| Compound | Space group | System | Functional | Resistivity ρ at 300 K [micro-ohm cm] |
|---|---|---|---|---|
| tetragonal VW2B2 | P4/mbm | - | r²SCAN | 18.9 |
| trigonal Hf2ZrVN4 | P3m1 | - | r²SCAN | 90.9 |
| V5Sn | Cmmm | - | r²SCAN | 76.2 |
| NbVN2 | P3m1 | on the lattice of NbAlN2 | GGA-PBEsol | 97.1 |
| cubic SrPd4In | F-43m | - | r²SCAN | 43.4 |
| tetragonal IrIn2 | P4/mmm | - | r²SCAN | 9.9 |
| LaRuCoAs2 | I-4m2 | on the lattice of SrRuCoAs2 | GGA-PBEsol | 41.8 |
| monoclinic CuInPd | P2_1/m | - | GGA-PBEsol | 6.2 |